r²SCAN+rVV10 run on C11H11BrN2O2 (No. 4) finished: electron DOS effective mass = 3.2 m₀, effective DOS Nc (T = 300 K) = 1.5e+20 cm^-3, splitting between the lowest and second-lowest conduction bands = 0.00 eV, effective hole mass = 6.9 m₀, hole DOS mass mdh = 8.3 m₀, VB effective density of states at 300 K = 6e+20 cm^-3
r2SCAN run on ordered Ba2.5Sr2.5In (No. 12) finished: 11 component of the elastic stiffness tensor in Voigt notation = 21.8 GPa, 12 component of the elastic stiffness tensor in Voigt notation = 10.6 GPa, 13 component of the elastic stiffness tensor in Voigt notation = 8.0 GPa, 22 component of the elastic stiffness tensor in Voigt notation = 19.8 GPa, 23 component of the elastic stiffness tensor in Voigt notation = 11.3 GPa, 33 component of the elastic stiffness tensor in Voigt notation = 16.5 GPa
r2SCAN run on YScMgAl (F-43m) finished: n(Y 4d) per atom summed over filled states = 2.6, mean energy of the filled yttrium 4d states measured from the Fermi level = -1.63 eV, n(Sc 3d) per atom summed over filled states = 1.9, mean energy of the filled scandium 3d states measured from the Fermi level = -1.19 eV, n(Al 3p) per atom summed over filled states = 2.8, mean energy of the filled aluminum 3p states measured from the Fermi level = -1.95 eV
r2SCAN run on Ga5Pd (No. 140) finished: 11 component of the elastic stiffness tensor in Voigt notation = 143 GPa, 12 component of the elastic stiffness tensor in Voigt notation = 38.9 GPa, 13 component of the elastic stiffness tensor in Voigt notation = 56.8 GPa, 33 component of the elastic stiffness tensor in Voigt notation = 208 GPa, 44 component of the elastic stiffness tensor in Voigt notation = 36.6 GPa, 66 component of the elastic stiffness tensor in Voigt notation = 38.0 GPa
r2SCAN run on AlGaCa (No. 62) finished: Im ε_inter at ħω = 3 eV = 20, Im ε_inter at ħω = 5 eV = 4.5
r²SCAN+rVV10 run on BiCa3I3 (No. 221) finished: electron DOS effective mass = 1.1 m₀, effective DOS Nc (T = 300 K) = 2.9e+19 cm^-3, splitting between the lowest and second-lowest conduction bands = 0.00 eV, effective hole mass = 0.45 m₀, hole DOS mass mdh = 0.84 m₀, VB effective density of states at 300 K = 1.9e+19 cm^-3
r2SCAN run on Sr3P6O6N8 (P-3) finished: electron DOS effective mass = 0.72 m₀, effective DOS Nc (T = 300 K) = 1.5e+19 cm^-3, splitting between the lowest and second-lowest conduction bands = 0.59 eV, effective hole mass = 1.5 m₀, hole DOS mass mdh = 3.3 m₀, VB effective density of states at 300 K = 1.5e+20 cm^-3
r2SCAN run on Pd2NbTaB2 (No. 38) finished: abs. cross section per particle volume (small sphere in water, 400–700 nm) = 11 μm²/μm³, abs. cross section per particle volume (small sphere in water, 700–1350 nm) = 4.2 μm²/μm³
r2SCAN run on Pd2Rh2Hf3 (No. 12) finished: mean Hf Bader volume = 13.3 Å^3, mean Rh Bader volume = 20.3 Å^3, mean Pd Bader volume = 19.7 Å^3
r2SCAN run on CoUGe (No. 62) finished: 44 component of the elastic stiffness tensor in Voigt notation = 50.9 GPa, 55 component of the elastic stiffness tensor in Voigt notation = 66.0 GPa, 66 component of the elastic stiffness tensor in Voigt notation = 54.7 GPa
r2SCAN run on RuReV2 (No. 123) finished: abs. cross section per particle volume (small sphere in water, 400–700 nm) = 8.0 μm²/μm³, abs. cross section per particle volume (small sphere in water, 700–1350 nm) = 3.2 μm²/μm³
HSE06 run on Zr3Gd4O12 (No. 1) finished: calculated direct gap Eg^dir = 5.87 eV
r2SCAN run on Ir5Y3B2 (No. 127) finished: g(EF) = 0.23 per eV per atom
r2SCAN run on Ga4Cu4Y3 (No. 71) finished: partial DOS of Y 4d states at EF per eV and Y atom = 1.04, partial DOS of Cu 3d states at EF per eV and Cu atom = 0.21, partial DOS of Ga 4s states at EF per eV and Ga atom = 0.030, partial DOS of Ga 4p states at EF per eV and Ga atom = 0.85
r2SCAN run on Ti2Ge (P-62m) finished: mean Ti Bader volume = 12.4 Å^3, mean Ge Bader volume = 24.0 Å^3
r2SCAN run on Zn3Zr2Y3 (No. 71) finished: 44 component of the elastic stiffness tensor in Voigt notation = 28.6 GPa, 55 component of the elastic stiffness tensor in Voigt notation = 53.7 GPa, 66 component of the elastic stiffness tensor in Voigt notation = 47.1 GPa